First-principles data

SiC [#186], single-layer Shockley stacking fault, (1,3) in Zhdanov's notation, in the (0001) plane, 4H stacking, Zhdanov indices ordered towards the Si-face side by LDA on r²SCAN geometries → planar fault energy 18.1 mJ/m²
cadmium sulfide CdS [#186], I2-type BSF on (0001) by PBEsol on r²SCAN geometries → planar fault energy 7.4 mJ/m²
gallium arsenide GaAs [#216], coherent (111) twin boundary, rotational twin, 3% compressive strain normal to the plane, including the work against the corresponding constant stress by DFT (r2SCAN) (remark: not checked against measurements) → planar fault energy 34.8 mJ/m²
Pb [#225], coherent (111) twin boundary by PBEsol on r²SCAN geometries (remark: not checked against measurements) → planar fault energy 22.0 mJ/m²